RbLiNb₂O₆ (rubidium lithium niobium oxide) (R3)
functional: DFT (r2SCAN)
remark: doubtful
conduction-band effective mass: 2.22 m_0

SiGe (R3̄m)
functional: DFT (PBEsol)
theoretical direct band gap: 0.322 eV